Calculated properties

intermetallic Ti2Cu3Al [Cmmm, no. 65] | HSE06 hybrid DFT | density of states within about 0.2 eV of the Fermi energy: 0.401 states/eV per atom | spin polarisation in the vicinity of the Fermi level: 15.27 % | max. atomic spin moment m_s: 0.834 μB
intermetallic Zr2Pt3 [Cmcm, no. 63] | DFT (PBEsol) | density of states within about 0.2 eV of the Fermi energy: 0.516 states/eV per atom
tantalum tungsten boride (Ta2WB6) [R-3m, no. 166], under uniaxial strain of +1% in the [11-20] direction | r2SCAN meta-GGA | density of states within about 0.2 eV of the Fermi energy: 0.353 states/eV per atom | strain-induced change in total energy: 1.371 meV atom⁻¹ | uniaxial tensile stress (negative in compression): 4.894 GPa
NbTe [P63/mmc], +1% biaxial strain in the (11-20) plane | r2SCAN meta-GGA | density of states within about 0.2 eV of the Fermi energy: 0.463 states/eV per atom | mean Fermi velocity ⟨v_F⟩: 3.915 10⁵ m/s | strain-induced change in total energy: 2.641 meV atom⁻¹ | mean in-plane normal stress in the tension-positive convention: 1.838 GPa
barium copper silicide (BaCuSi) [P6_3/mmc, no. 194] | DFT-LDA | density of states within about 0.2 eV of the Fermi energy: 0.706 states/eV per atom
thallium iridium bromide (Tl2IrBr5) [P4/mmm, no. 123] | DFT-LDA (remark: doubtful) | density of states within about 0.2 eV of the Fermi energy: 0.561 states/eV per atom
TaPtS2Te2 [P2/m, no. 10] | LDA (VWN) | density of states within about 0.2 eV of the Fermi energy: 0.550 states/eV per atom
intermetallic CoIn8 [P-62m, no. 189], -1.5% equibiaxial strain in (0001) | DFT (PBEsol) | density of states within about 0.2 eV of the Fermi energy: 0.453 states/eV per atom | mean in-plane normal stress in the tension-positive convention: -0.832 GPa